{"compound": "As on Ga's site near the interface of pseudomorphic In0.5Ga0.5As on InP(001)", "system": "8.1 Å into the In0.5Ga0.5As from interface 1, at a site bonded to 4 As", "method": "HSE06 hybrid DFT", "remark": "one site in one model; shallow levels aren't counted", "stable charge with the Fermi level at the VBM of In0.5Ga0.5As [e]": 2, "stable charge with the Fermi level at the CBM of In0.5Ga0.5As [e]": 0.00}